Calculated properties

Q: What does r2SCAN give for Ag3SnSe3 in R-3?
A: The a is 7.308 Å and the c-axis lattice parameter is 21.60 Å.

Task: estimate the SevenNet-0 (machine-learned potential) result for Mn2Co8Al3In3 in Pm.
Answer: bulk modulus 161 GPa

Task: estimate the TM result for a (0 1 0) slab of orthorhombic beryllium mercury sulfide (BeHgS₂) in Pmn2₁, #31 (film 22.9 angstroms in thickness) (remark: doubtful: it includes the strain energy of another functional's geometry).
Answer: specific surface energy 0.35 J/m²

Task: estimate the HSE06 result for a neutral W vacancy in Ta4WC2N3 in P3m1 (40-atom cell).
Answer: DOS within ~0.4 eV of EF 0.314 states/eV per atom

Task: estimate the PBEsol result for orthorhombic ordered PtGe₀.₅Si₀.₅ in Pmma, #51.
Answer: a 4.898 Å, b lattice parameter 4.902 Å, c-axis lattice parameter 5.009 Å, density ρ 13.56 g/cm³, avg. NN distance rNN 2.483 Å and shortest interatomic distance d_min 2.479 Å

Q: What does mBEEF give for a (1 0 0) slab of tetragonal Mg₂Pd intermetallic in I4/mcm, #140 (film 12.6 angstroms in thickness) (remark: doubtful)?
A: The DOS within ~0.2 eV of EF is 0.441 states/eV per atom.

Q: What does MS0 give for the (001) surface of CaPbO3 in Pnma (8.5 Å film)?
A: The VBM depth below vacuum is 6.07 eV.

Task: estimate the PBEsol result for the (100) surface of Zn2ZrGe2 in Cmcm (7.6 Å film).
Answer: calculated band gap Eg 0.00 eV